Simulation summary

K5AuI4 in I4/mmm by AMSET (r²SCAN's bands fitted to HSE06's, with spin-orbit coupling) => AMSET carrier mobility at a p-type doping level of 10¹⁹ cm⁻³ and T = 300 K 1 cm²/(V s)